First-principles data

| compound | system | method | work function [eV] |
|---|---|---|---|
| Al<sub>4</sub>Ag<sub>2</sub>La<sub>3</sub> | (001)-oriented film, roughly 8 angstroms thick, using the ordered phase's crystallographic axes | DFT-HSE06 | 3.42 |